First-principles data

formation of [ZrF₄(H₂O)₄] and H₂O from [ZrF₃(OH)(H₂O)₄] and HF in aqueous solution by DLPNO-CCSD(T)/CBS//B3LYP-D4 plus ωB97M-V/SMD solvation with no outer waters (remark: not checked against measurements, and ωB97M-V/SMD's mean absolute error on binding constants is 8.1 log units) → log K_eq at 25 °C 10.2
formation of [Si(C₆H₅O₃)(OH)₃] and H₂O from [Si(OH)₄] and C₆H₆O₃ in aqueous solution, ligand, in any protonation state: maltolate by PBE0-D3(BJ)/SMD//B3LYP-D4 with no outer waters (remark: not checked against measurements, and ωB97M-V/SMD's mean absolute error on binding constants is 8.1 log units) → log K_eq at 25 °C -2.3
WO₂(OH)₂(H₂O)₂ + C₃H₆O₃ = WO(C₃H₄O₃)(OH)₂(H₂O) + 2 H₂O (aqueous), ligand, in any protonation state: L-lactate by ωB97M-V/SMD//B3LYP-D4 with 12 explicit outer waters plus a DLPNO-CCSD(T) correction found without them (remark: not checked against measurements, and ωB97M-V/SMD's mean absolute error on binding constants is 1.8 log units) → log K_eq at 25 °C 0.5
the aqueous equilibrium [TaO(OH)3(H2O)2] + H2NSO3⁻ + H⁺ ⇌ [Ta(H2NSO3)(OH)4(H2O)] + H2O, ligand, in any protonation state: sulfamate by r2SCAN-D4/SMD//B3LYP-D4 with no outer waters and a literature proton hydration energy (remark: not checked against measurements, and ωB97M-V/SMD's mean absolute error on binding constants is 8.1 log units) → log K_eq at 25 °C 4.4
Ti(C₂H₄NO₂)(OH)₃(H₂O) + C₂H₅NO₂ = Ti(C₂H₄NO₂)₂(OH)₂ + 2 H₂O (aqueous), ligand, in any protonation state: glycinate by PBE0-D3(BJ)/SMD//B3LYP-D4 with 12 explicit outer waters (remark: not checked against measurements, and ωB97M-V/SMD's mean absolute error on binding constants is 1.8 log units) → log K_eq at 25 °C -1.1
Ge(C₂H₄NO₂)(OH)₃(H₂O) + C₂H₅NO₂ = Ge(C₂H₄NO₂)₂(OH)₂ + 2 H₂O (aqueous), ligand, in any protonation state: glycinate by LC-ωPBE-D3(BJ)/SMD//B3LYP-D4 with no outer waters (remark: not checked against measurements, and ωB97M-V/SMD's mean absolute error on binding constants is 8.1 log units) → log K_eq at 25 °C 9.1
formation of [RuO(HO₂)(O₂)(OH)(H₂O)] and H₂O from [RuO(O₂)(OH)₂(H₂O)] and H₂O₂ in aqueous solution, ligand, in any protonation state: peroxide by ωB97M-V/SMD//B3LYP-D4 with no outer waters (remark: not checked against measurements, and ωB97M-V/SMD's mean absolute error on binding constants is 8.1 log units; a ligand is largely a radical, so the oxidation state is only formal) → log K_eq at 25 °C 3.5, Δ_rG⦵(25 °C) -20.0 kJ/mol
reaction [MoO₂(PO₄)(OH)(H₂O)]²⁻ + H₃PO₄ ⇌ [MoO₂(HPO₄)(H₂PO₄)(OH)(H₂O)]²⁻ in aqueous solution, ligand, in any protonation state: phosphate by ωB97M-V/SMD//B3LYP-D4 with 12 explicit outer waters (remark: not checked against measurements, and ωB97M-V/SMD's mean absolute error on binding constants is 1.8 log units) → log K_eq at 25 °C 4.4, Δ_rG⦵(25 °C) -25.0 kJ/mol
formation of [RuOF₄(HF)] and H₂O from [RuOF₄(H₂O)] and HF in aqueous solution by LC-ωPBE-D3(BJ)/SMD//B3LYP-D4 with no outer waters (remark: not checked against measurements, and ωB97M-V/SMD's mean absolute error on binding constants is 8.1 log units) → log K_eq at 25 °C -9.3
aqueous-phase association [GeF(OH)₃(H₂O)] + HF ⇌ [GeF₂(OH)₂(H₂O)₂] by ωB97M-V/SMD//B3LYP-D4 with 12 explicit outer waters (remark: not checked against measurements, and ωB97M-V/SMD's mean absolute error on binding constants is 1.8 log units) → log K_eq at 25 °C 1.2, Δ_rG⦵(25 °C) -7.1 kJ/mol
[HfCl₃(OH)₃]²⁻ + H⁺ + Cl⁻ ⇌ [HfCl₄(OH)₂]²⁻ + H₂O in water by ωB97M-V/C-PCM//B3LYP-D4 with no outer waters and a literature proton hydration energy (remark: not checked against measurements, and ωB97M-V/SMD's mean absolute error on binding constants is 8.1 log units) → log K_eq at 25 °C 5.5
aqueous-phase association [Ge(OH)₄] + HF ⇌ [GeF(OH)₃(H₂O)] by ωB97M-V/SMD//B3LYP-D4 with 12 explicit outer waters plus a DLPNO-CCSD(T) correction found without them (remark: not checked against measurements, and ωB97M-V/SMD's mean absolute error on binding constants is 1.8 log units) → log K_eq at 25 °C 1.1